First-principles data

Formula, Symmetry, Functional, Cell volume per atom [Å³/atom]
tetragonal La3Zr, "I4/mmm, No. 139", DFT (r2SCAN), 32.2
cubic Y6ScS8, "Fm-3m, No. 225", DFT (r2SCAN), 22.1